DFT results

formula & case & method & remark & surface stress component parallel to the 4.75 Å lattice vector (positive = tensile) [N/m] & surface stress τ transverse to the 4.75 Å unit-cell edge (τ > 0 tensile) [N/m] & magnitude of the surface shear stress along the 4.75 Å cell edge [N/m] \\
\hline
free-standing α-Al$_{2}$O$_{3}$(10$\bar{1}$0) slab (corundum, R$\bar{3}$c) with 12 cation layers & top and bottom surfaces each with 9 H$_{2}$O added per 62 Å², Miller indices of the 4.8 × 4.8 × 13.0 Å cell & r2SCAN+rVV10 & not checked against measurements & -0.67 & -3.41 & 0.05 \\